Computed values

r2SCAN predicts that vacancy-mediated Pt diffusion in TaN (tantalum nitride) (#187) (on N's site, paired with a vacancy of N) has a q_Bader(Pt) at the transition state of -1.11 e, a Pt magnetic moment at the saddle point of 0 μB, a relaxation volume at the saddle point of 20.6 Å³, a shortest Pt-N interatomic distance at the saddle point of 2.09 Å and a shortest Pt-Ta interatomic distance at the saddle point of 2.34 Å.
binary-encounter-Bethe (BEB) theory on Hartree-Fock orbitals with an ωB97M-V threshold predicts that gaseous In(NHMe) (name: (methylamido)indium) (remark: not checked against measurements) has a total electron impact ionisation cross-section at 8 eV of 0.0216 Å², a total electron impact ionisation cross-section at 10 eV of 0.904 Å² and a total electron impact ionisation cross-section at 12 eV of 1.79 Å².
HSE06 predicts that a C–Ca defect pair (C_Al–Ca_Al) in sapphire (Al2O3) (charge +1, spin 1/2, about C1 symmetry, nucleus: Ca with 6 O at 2.08 to 2.34 Å, part of the defect, 2.08 Å from the atom with the most spin) (remark: a lower, rearranged state exists; the isotropic part lacks core polarization) has a ⁴³Ca Fermi-contact hyperfine constant of -17.6 MHz and an anisotropic ⁴³Ca hyperfine constant b (A∥ = a + 2b) of -4.39 MHz.
r2SCAN gives Al on Si's site near the interface of SiO2 on the polar faces of 4H-SiC (0.6 Å into the 4H-SiC from interface 1, the Si face, (0001), of 4H-SiC against SiO2, at a site bonded to 3 C + 1 O) (remark: one site in one model; the same calculation in HSE06 missed its lab check) a thermodynamic transition level ε(0/-1) relative to the 4H-SiC valence band maximum of 0.12 eV.
rev-vdW-DF2//r2SCAN+rVV10 predicts that the etch step PF3(g) → F (on 1 Ge) + PF2 (on 1 O) (PF3 breaking its P-F bond) on bare rutile GeO2(110) (1.07 nm² cell) (remark: not checked against measurements; sensitive to the slab's thickness) has an energy barrier from the adsorbed reactants to the transition state of 0.58 eV, an E(TS) − E(separated reactants) of 0.05 eV, a reverse barrier of 1.26 eV and a largest energy rise from any state to a later one on the reaction profile (overall barrier) of 0.58 eV.
HSE06 ΔSCF on r2SCAN+rVV10 geometries predicts that an Al atom (bonded to O and 2 C, and to O of the surface) of intact adsorbed AlMe2(OiPr) on fluorine-terminated (101) surface of α-cristobalite SiO2 with 4.9 F atoms/nm² (coverage 0.61 per nm²) (remark: its lab check passed, but had no case like this; its calibration, in a metal, may not carry over) has a BE(Al 2p3/2) relative to E_vac of the surface prior to adsorption (single-line experimental calibration) of 79.97 eV.
HSE06-D3(BJ)//r2SCAN+rVV10 gives the reaction Mg* + 2 F* + NMe3(g) → Mg vacancy + MgF2(NMe3)(g) at a top Mg atom (originally bonded to 5 F) on MgF2 (110) (1.58 nm² cell) (remark: not checked against measurements) a ΔE_rxn per atom removed (overall reaction) of 4.62 eV.
HSE06 on r2SCAN geometries gives an In atom (bonded to 5 O; to 4 O without the defect; 3.70 Å from the defect) at an O vacancy (charge 0; the missing O was bonded to 2 In and 1 Zn; nearest metals In at 1.7 Å, In at 1.9 Å, Zn at 2.0 Å, Zn at 2.9 Å and Ga at 3.6 Å) in amorphous In-Ga-Zn-O (In:Ga:Zn = 2:1:2) (remark: such values missed their lab check, which had only other elements; a learned potential made the glass) a quadrupole coupling constant C_Q of ¹¹⁵In of 243 MHz.
r2SCAN on HSE06 geometries predicts that a substitutional Rh impurity at the Si site in 4H-SiC (#186) (4H polytype, charge 0, spin 1/2, on the hexagonal site of Si, about Cs symmetry, nucleus: C with 4 Si at 1.88 to 1.89 Å, 4.76 Å from the atom with the most spin) has a spin density integrated over the atom's Voronoi cell of 0.020 electrons.
DD-PBE0 on HSE06 geometries gives La on Hf's site next to a vacancy of O in HfZrO4 (Pc) (polar orthorhombic phase, Hf and Zr in alternate (001) planes, charge 0, spin 1/2, on the O site with 2 Hf and 1 Zr at a mean 2.11 Å, about C1 symmetry, nucleus: O with 1 Hf at 2.10 Å, 2 Zr at 2.13 to 2.26 Å and 1 La at 2.49 Å, 5.95 Å from the atom with the most spin) an a_iso(¹⁷O) of -8.30 MHz, a ¹⁷O dipolar hyperfine coupling T (A∥ = a_iso + 2T) of -1.16 MHz and a spin density integrated over the atom's Voronoi cell of 0.009 electrons.
HSE06 on r2SCAN geometries predicts that an O atom (bonded to 1 In and 3 Zn; 2.72 Å from the defect) at an O vacancy holding two H (charge +2; as one H on metal and a hydroxyl; the missing O was bonded to 4 In; nearest metals In at 2.2 Å, In at 2.2 Å, In at 2.5 Å, Zn at 3.0 Å and In at 3.1 Å) in amorphous In-Ga-Zn-O (In:Ga:Zn = 2:1:3) (remark: such values missed their lab check; a learned potential made the glass; includes a lasting rearrangement of the glass) has an electric quadrupole coupling constant C_Q of the O-17 nucleus of -1.98 MHz.
PBEsol on r2SCAN geometries gives vacancy-mediated Pt diffusion in Mo3Si (molybdenum silicide) (#223) (on Mo's site, paired with a vacancy of Mo) (remark: not checked against measurements) a binding energy of the solute–vacancy pair (positive values mean binding) of 1.27 eV.
transition-state theory with Eckart tunneling on ωB97M-V//ωB97X-D3(BJ) predicts that the vapor-phase oxidative addition (OA) step Ru(CH2CHCH2)2 + CH3CH2I → Ru(CH2CHCH2)2(C2H5)I (remark: this method missed its lab check on rates; part of the path wasn't followed, so the barrier may be higher; overstated, as the saddle lies below the reactants; may be far slower at low pressure; backside and radical paths weren't searched) has a log₁₀ of the rate coefficient in cm³ molecule⁻¹ s⁻¹ at 100 °C in the high-pressure limit of -10.9, a log₁₀ of the rate coefficient in cm³ molecule⁻¹ s⁻¹ at 200 °C in the high-pressure limit of -12.0, a log₁₀ of the rate coefficient in cm³ molecule⁻¹ s⁻¹ at 300 °C in the high-pressure limit of -12.6 and a log₁₀ of the rate coefficient in cm³ molecule⁻¹ s⁻¹ at 400 °C in the high-pressure limit of -13.1.
LDA gives charge-compensated Gd/Si co-doped polar orthorhombic Hf0.5Zr0.5O2 (Pca2_1) with Gd on 12.5% and Si on 6.25% of cation sites and vacancies on 3.12% of O sites (stress-free, one quasi-random Hf13Zr13Gd4Si2O62 cell, single domain, axis 1 the long one and 3 along the polarization as counted from fluorite) (remark: not checked against measurements; a more distorted form of the stress-free polar phase is lower) a C11 of 327 GPa, a C22 of 367 GPa, a C33 of 352 GPa, a C23 of 127 GPa, a C13 of 116 GPa and a C12 of 137 GPa.
rev-vdW-DF2 predicts that the band of the skeletal bend at Mo bonded to Cl and four O (mixed with the skeletal bend at Hf bonded to seven O; one mode per cell) at the reacting site after the step O-H* + MoO2Cl2 → O-MoO2Cl* + HCl on hydroxylated monoclinic HfO2(-111) with terminal and bridging OH densities of 2.3 and 2.3 nm⁻² respectively (1.3 nm² cell) (remark: such values missed their lab check in r2SCAN+rVV10; the product may have lower forms; less sure, as it couples to atoms that were held) has a harmonic vibrational frequency of 294 cm^-1.
HSE06 on r2SCAN geometries predicts that an additional cadmium atom in the amorphous Si3N4 matrix (mean over cells' lowest sites) (remark: not checked against measurements; a learned potential made the glass; the guest binds to a flaw of the glass in some cells) has a (+2/0) charge transition level above the VBM of 1.92 eV.
r2SCAN gives Cr on Al's site in zinc-blende AlP (F-43m) (charge +1, 2 unpaired electrons) a Cr off-site displacement Δr of 0.00 Å.
RPBE ΔSCF on r2SCAN+rVV10 geometries predicts that a surface Cu atom (bonded to 9 Cu, and to Mo of the adsorbate; 0.2 Å below the adsorbate-free surface's top heavy atom) beside the adsorbed product of the step MoF6 → MoF5* + F* on bare Cu(111) surface (coverage 1.14 per nm²) (remark: its lab check passed, but had no case like this; may be in another magnetic state; the product may have lower forms) has a binding energy of the Cu 2p3/2 photoemission line (zero at the Fermi level, calibrated using one measured line) of 932.66 eV and an EB(Cu 2p3/2) − EB(substrate Cu 2p3/2) of -0.15 eV.
HISS predicts that a Cd–Zn defect pair (Cd_Ga–Zn_Ga) in GaN (gallium nitride) (net spin 1 μB at charge -1 and 0 μB at charge -2, in a metastable form at charge -2) (remark: the pair isn't bound at some charges; such values missed their lab check) has an Eem for electron capture at q = -1 (vertical, if radiative) of 1.88 eV, a vertical photoionization energy for electron emission from charge state -2 of 2.99 eV, an Eem for hole capture at q = -2 (vertical, if radiative) of 1.06 eV and a vertical photoionisation energy for hole release from charge state -1 of 2.18 eV.
r2SCAN+rVV10//rev-vdW-DF2 gives cyclo[CH2CH2CH2CH2CH2CH2CH2CH2](ads) → cyclo[CH2CH2CH2CH2CH2CH2CH2CH](ads) + H(ads) on Al/Cu-terminated CuAl(001) (η2 phase, axes b < c < a) (remark: not checked against measurements) a reaction energy with each species adsorbed separately of 0.11 eV.
rev-vdW-DF2 gives the band of the antisymmetric N-H stretch of weakly hydrogen-bonded NH2 bonded to Si (3 modes per cell) at the reacting site before the step N-H* + Ru(EtCp)(dmpd) → N-Ru(EtCp)* + Hdmpd (dmpd = 2,4-dimethylpentadienyl) on (0001)-oriented β-Si3N4 with 6.0 NH2 and 6.0 NH surface species per nm² (1.5 nm² cell) (remark: such values missed their lab check in r2SCAN+rVV10) an intensity-weighted band centre (harmonic) of 3491 cm^-1.
r2SCAN predicts that AlN (P63mc) with S on 6.25% of the N sites (3.0×10²¹ cm⁻³) (periodic array of neutral dopants, at the undoped r2SCAN lattice, no spin-orbit coupling) (remark: not checked against measurements) has a computed mean energy of the majority-spin in-gap impurity band above the valence band maximum of 3.25 eV, a computed low-energy edge of the spin-majority impurity band (IB) in the forbidden gap, measured from the VB top of 2.70 eV, a computed energy above Ev of the top of the majority-spin impurity band in the band gap of 3.51 eV, a proportion of majority-spin in-gap impurity band states occupied by electrons of 100 %, a dopant (S) contribution to the spin-majority defect band in the gap of 1 % and a degree of localisation of the majority-spin in-gap impurity band on the atoms neighbouring S of 37 %.
HSE06 predicts that a Ga vacancy near the SiO2/GaN interface, polar faces (6.0 Å into the GaN from interface 1, the Ga face, (0001), of GaN against SiO2, at a site bonded to 4 N) (remark: one site in one model; a metastable level; the defect moves or rebonds away from this site; this method missed its lab check) has a (+1/0) charge transition level above the VBM of amorphous SiO2 of 2.05 eV and a depth of the (+1/0) defect level below the conduction band edge of amorphous SiO2 of 5.42 eV.
HISS predicts that interstitial O in amorphous In-Ga-Zn oxide (In:Ga:Zn = 4:1:1) (at a site where it rests at charge 0 as a peroxide ion, with O bonded to In at 2.15 Å, In at 2.37 Å, and O bonded to In at 2.15 Å, In at 2.28 Å, In at 2.38 Å) (remark: a learned potential made the glass; not checked against measurements, and a related check on crystals missed; a single hole may be bound too weakly; one site in one model; includes a lasting rearrangement of the glass) has a (0/−1) charge transition level below the CBM of 0.92 eV, a (−1/−2) charge transition level below the CBM of 1.55 eV, a (0/−1) charge transition level above the VBM of 2.17 eV and a (−1/−2) charge transition level above the VBM of 1.55 eV.
PBEsol predicts that a single Ti adatom on Rh(111) under 1.5% of biaxial tension (remark: the same calculation in r2SCAN+rVV10 missed its lab check on metal adatoms) has an E_ads (vs. isolated atom, negative = bound) of -7.185 eV.
TASK on r2SCAN geometries predicts that GaSb (F-43m) with Be replacing 3.12% of the Ga atoms (5.5×10²⁰ cm⁻³) (periodic array of neutral dopants, at the undoped r2SCAN+rVV10 lattice, no spin-orbit coupling) (remark: not checked against measurements) has an εv − εF for the undoped host with a jellium background at matched hole concentration of 0.272 eV.
HSE06 on r2SCAN geometries gives a Ga atom (bonded to 4 O at 1.82 to 1.89 Å) in amorphous In-Ga oxide (In:Ga = 3:1) (defect-free, quenched sample 8) (remark: such values missed their lab check; a learned potential made the glass) a ⁷¹Ga QCC (C_Q) of -21.9 MHz.
HISS gives a Si–H defect pair (Si_C–H_i) in C (#227) (net spin 1 μB at charge 0 and 0 μB at charge -1, in a metastable form at charge 0) (remark: the pair isn't bound at some charges) a mass-weighted displacement ΔQ between charge states 0 and -1 of 0.73 amu^½ Å and a maximum atomic displacement between charge states 0 and -1 of 0.11 Å.
RPBE//rev-vdW-DF2 predicts that the elementary step SiH4* → SiH3* + H* on NiSi2(111) (Si termination) with CO pre-adsorbed at 7.8 per nm² (1.15 nm² cell) (remark: the layer has a lower arrangement that the search missed; counts from the reactant's rearranged layer; the top may be too high, as its layer is in a higher form than the reactant's; the layer is metastable; only an estimate, as no saddle converged) has an apparent activation barrier, referenced to the gas-phase reactant of 1.20 eV.
r2SCAN with a full core hole predicts that an O atom (neighbours Zn at 1.93 Å (which has 3 O), Zn at 2.02 Å (4 O), In at 2.10 Å (5 O), In at 2.25 Å (6 O); 2.25 Å from the defect) at an O vacancy (charge +2; the missing O was bonded to 1 In and 3 Zn; nearest metals Zn at 1.9 Å, Zn at 2.1 Å, In at 2.6 Å, Zn at 2.9 Å and Ga at 3.3 Å) in amorphous InGaZnO4 (cooled at 270 K/ps) (1 eV broadening, energy scale calibrated to ZnO's measured peak) (remark: such values missed their lab check; a learned potential made the glass; includes a lasting rearrangement of the glass) has an onset energy of the oxygen K-edge NEXAFS spectrum at the 0.25 Mb level of 531.98 eV, an O K-edge XAS intensity-weighted average energy (IWAE, 528–548 eV) of 538.37 eV, an energy of the 1st of 3 peaks in the oxygen K-edge X-ray absorption spectrum of 533.4 eV, an absorption peak position E_peak at the O K edge (peak 2 of 3) of 535.9 eV and an energy of the 3rd of 3 peaks in the O K-edge XAS spectrum of 542.7 eV.
HSE06 on r2SCAN geometries gives a Zn atom (bonded to 3 O and 1 H; to 4 O without the defect; 1.68 Å from the defect) at an O vacancy holding one H (charge -1; as H on metal; the missing O was bonded to 1 In and 3 Zn; nearest metals In at 1.7 Å, Zn at 1.9 Å, Zn at 2.0 Å, Zn at 2.2 Å and Zn at 3.1 Å) in amorphous In-Zn oxide (In:Zn = 1:3) (remark: such values missed their lab check; a learned potential made the glass; it may ionize in a larger cell; metals trap two of the electrons, and in HSE06 such forms are almost never as stable as charge +1) a ⁶⁷Zn quadrupolar coupling constant C_Q of -19.5 MHz.
PBEsol predicts that an NbOI2-type monolayer of NbOI2 (at +4% strain along the metal-oxygen chain axis with the other axis held, relaxed from a polar start) (remark: not checked against measurements) has a σ^2D along the metal–oxygen chain axis (positive if tensile) of 2.61 N/m and a 2D stress along the halogen-bridged axis (tensile positive) of 0.22 N/m.